Computed values

formula & space group & system & theory & E_vac − EF [eV] \\
\hline
VMnAl₂ & - & film with its surfaces parallel to the (110) planes, ~12 Å thick & GGA-PBEsol & 4.66 \\
LaRh₂Zn₅ & Immm, orthorhombic & (010)-oriented surface, 11.2 Å thick & GGA-PBEsol & 4.04 \\
Hf₃Au₅ & P4/mmm, tetragonal & (110)-oriented surface, 7.4 Å thick & r²SCAN & 4.42 \\
awaruite (Ni₃Fe) & - & (311)-oriented surface, 4.2 Å thick & GGA-PBEsol & 4.81 \\
V4CrMn & P4/mmm & (110) surface, 6.1 Å film & HSE & 4.86 \\
TaMoS₄ & Pmma, orthorhombic & 2D sheet, layer count 1 & vdW-DF-cx & 6.07 \\
MoGe₂ & P6₂22, hexagonal & (11-20)-oriented surface, 8.8 Å thick & TPSS & 4.23 \\
Fe5Co6Al & Immm & (001) surface, 6.0 Å film & HSE & 4.96 \\
YSc₂Pd₃ & P4/mmm, tetragonal & (110)-oriented surface, 9.4 Å thick & r2SCAN+SOC & 3.36 \\
LiRaAgAs2 & I-4m2 & (100) surface, 6.9 Å film & HISS & 2.87 \\
Fe2Pd8Al & C2/m & (100) surface, 19.8 Å film & LDA & 4.55 \\
BaPb₃ & R-3m, rhombohedral & (0001)-oriented surface, 5.7 Å thick & HSE & 2.61 \\
CaTl₃ & Pm-3m, cubic & (311)-oriented surface, 5.7 Å thick & r²SCAN & 3.41 \\
W₂Pt₄Ni₃ & - & film with its surfaces parallel to the (100) planes, film thickness ~8 Å, plane indexed on the ordered lattice, Cu replacing the outermost Ni atoms & GGA-PBEsol & 4.28 \\
MnNi₃Zn₂ & P-3m1, trigonal & (10-10)-oriented surface, 3.5 Å thick & HSE & 3.97 \\
IrPTe & Pmn2₁, orthorhombic & (100)-oriented surface, 9.6 Å thick & GGA-PBEsol & 4.89 \\
Mg2Sc2Ir4B & I4/mmm & (101) surface, 9.4 Å film & HSE12s & 4.04 \\
Y5PdTe4 & I4/m & (100) surface, 9.5 Å film & r2SCAN+SOC & 2.97 \\
Nb₅V & C2/m, monoclinic & (100)-oriented surface, 9.7 Å thick & r²SCAN & 3.69 \\
ReB2-type RuB2 & P63/mmc & (10-10) surface, 5.0 Å film & r2SCAN+rVV10 & 5.00 \\
Y₂ZnIn & - & film with its surfaces parallel to the (110) planes, approx. thickness 10 Å, Pb instead of the outermost In & r²SCAN & 3.65 \\
NbCo2Cu & Fm-3m & (110) surface, 8.2 Å film & GGA-PBEsol & 4.64 \\
SrCu & R-3m, rhombohedral & (11-20)-oriented surface, 8.5 Å thick & GGA-PBEsol & 2.89 \\
YPtAg & - & film with its surfaces parallel to the (010) planes, film thickness ~14 Å, plane indexed on the ordered lattice, Lu replacing the outermost Y atoms & WC & 2.54 \\
L12 YPd3 & Pm-3m & (111) surface, 4.7 Å film & GGA-PBEsol & 4.06 \\
Ti₄FeNi & - & film with its surfaces parallel to the (110) planes, approx. thickness 8 Å, Co instead of the outermost Fe & HSE & 4.09 \\
HfPbS2Te2 & - & sheet & WC & 5.77 \\
Sc3IrRh2Sn3 & P-62m & (10-10) surface, 6.4 Å film & r²SCAN & 3.93 \\
PdAg₅Sn₂ & P3m1, trigonal & (11-20)-oriented surface, 6.1 Å thick & LDA & 4.42 \\
BaNiSi & Cmce, orthorhombic & (001)-oriented surface, 7.5 Å thick & GGA-PBEsol & 4.04 \\
Ag₃Al₄ & R-3m, rhombohedral & (0001)-oriented surface, 15.2 Å thick & r²SCAN & 4.65 \\
Ti₄Co₅Ag & P4/mmm, tetragonal & (110)-oriented surface, 8.4 Å thick & r2SCAN+rVV10 & 4.44 \\